tetragonal (P42/nmc) ZrO2 with La on 12.5% of the cation sites and compensating vacancies on 3.12% of the O sites, with the dopants clustered on neighbouring sites, stress-free, Zr28La4O62 cell
functional: r2SCAN
remark: not checked against measurements; the tetragonal cell is distorted, and is tetragonal only on average
shortest edge of the pseudocubic cell: 5.176 Å
middle edge of the pseudocubic cell: 5.187 Å
longest edge of the pseudocubic cell: 5.265 Å

antipolar orthorhombic (Pbca) ZrO2 with Sc on 6.25% of the cation sites and compensating vacancies on 1.56% of the O sites, clamped to the polar phase's (001) plane at +3% biaxial strain, in its own lowest orientation, one quasi-random Zr30Sc2O63 cell
functional: LDA
remark: not checked against measurements
shortest edge of the pseudocubic cell: 4.861 Å
middle edge of the pseudocubic cell: 5.166 Å
longest edge of the pseudocubic cell: 5.357 Å

Ge-doped t-Hf₀.₅Zr₀.₅O₂ (P42/nmc) with 3.12% cation substitution and 1.56% of O sites vacant, the vacancies left uncompensated, stress-free, one quasi-random Zr16Hf15GeO63 cell
functional: HSE06
remark: not checked against measurements; the tetragonal cell is distorted, and is tetragonal only on average
shortest edge of the pseudocubic cell: 5.074 Å
middle edge of the pseudocubic cell: 5.083 Å
longest edge of the pseudocubic cell: 5.198 Å

monoclinic P21/c HfO₂ co-doped with Si (3.12%) and Ti (3.12%) on the cation sublattice, stress-free, one quasi-random Hf30SiTiO64 cell
functional: HSE06
remark: not checked against measurements
shortest edge of the pseudocubic cell: 5.108 Å
middle edge of the pseudocubic cell: 5.133 Å
longest edge of the pseudocubic cell: 5.318 Å

tin-doped o-ZrO₂ (Pbcn), dopant content 18.8% of cation sites, stress-free, one quasi-random Zr26Sn6O64 cell
functional: r²SCAN+rVV10
remark: not checked against measurements
shortest edge of the pseudocubic cell: 4.973 Å
middle edge of the pseudocubic cell: 5.196 Å
longest edge of the pseudocubic cell: 5.657 Å

La,Gd-codoped t-Hf₀.₅Zr₀.₅O₂ (P42/nmc) with 3.12% La and 3.12% Gd on the cation sublattice and 1.56% of O sites vacant for charge compensation, stress-free, one quasi-random Hf15Zr15LaGdO63 cell
functional: PBEsol
remark: not checked against measurements; the tetragonal cell is distorted, and is tetragonal only on average
shortest edge of the pseudocubic cell: 5.101 Å
middle edge of the pseudocubic cell: 5.103 Å
longest edge of the pseudocubic cell: 5.180 Å

Al-doped antipolar orthorhombic Pbca ZrO₂ with 12.5% Al on the cation sites and 3.12% charge-compensating O vacancies on the O sites, stress-free, one quasi-random Zr28Al4O62 cell
functional: PBEsol
remark: not checked against measurements
shortest edge of the pseudocubic cell: 5.006 Å
middle edge of the pseudocubic cell: 5.052 Å
longest edge of the pseudocubic cell: 5.169 Å

antipolar orthorhombic (Pbca) HfO2 with Mg on 3.12% of the cation sites and compensating vacancies on 1.56% of the O sites, stress-free, one quasi-random Hf31MgO63 cell
functional: r²SCAN+rVV10
remark: not checked against measurements
shortest edge of the pseudocubic cell: 4.990 Å
middle edge of the pseudocubic cell: 5.059 Å
longest edge of the pseudocubic cell: 5.212 Å

Al,Y-codoped t-Hf₀.₅Zr₀.₅O₂ (P42/nmc) with 3.12% Al and 3.12% Y on the cation sublattice and 1.56% of O sites vacant for charge compensation, stress-free, one quasi-random Hf15Zr15AlYO63 cell
functional: r2SCAN
remark: not checked against measurements
shortest edge of the pseudocubic cell: 5.085 Å
middle edge of the pseudocubic cell: 5.087 Å
longest edge of the pseudocubic cell: 5.205 Å

(Y, Ge)-codoped HfO₂ in the antipolar Pbca structure (12.5% and 6.25% cation substitution, respectively, with compensating vacancies at 3.12% of O sites), stress-free, one quasi-random Hf26Y4Ge2O62 cell
functional: r²SCAN+rVV10
remark: not checked against measurements
shortest edge of the pseudocubic cell: 5.052 Å
middle edge of the pseudocubic cell: 5.085 Å
longest edge of the pseudocubic cell: 5.216 Å

t-phase HfO₂ (P42/nmc) doped with 3.12% Sc (cation-site basis) and 1.56% H (anion-site basis), stress-free, one quasi-random Hf31ScO63H cell
functional: PBEsol
remark: not checked against measurements
shortest edge of the pseudocubic cell: 5.043 Å
middle edge of the pseudocubic cell: 5.043 Å
longest edge of the pseudocubic cell: 5.160 Å

antipolar orthorhombic (Pbca) HfO2 with Ce on 12.5% of the cation sites, with the dopants clustered on neighbouring sites, stress-free, Hf28Ce4O64 cell
functional: LDA
shortest edge of the pseudocubic cell: 5.011 Å
middle edge of the pseudocubic cell: 5.057 Å
longest edge of the pseudocubic cell: 5.210 Å